DFT results

ordered PbGe1.5Si1.5 (space group Cm) was studied in PBEsol, where its density equals 5.866 g/cm^3, its average nearest-neighbor distance ⟨d_NN⟩ equals 2.464 angstrom, its a-axis lattice constant equals 13.67 angstrom, its b lattice parameter equals 4.136 angstrom, its c lattice constant equals 7.278 angstrom and its conventional unit-cell parameter β equals 99.56 deg.